DFT results

BaCaMn4As4 [Pm], (001) plane strained biaxially by +1% by PBEsol+DMFT → largest lasting moment of a d shell in the paramagnet 3.262 μB, largest instantaneous moment of a d shell 3.485 μB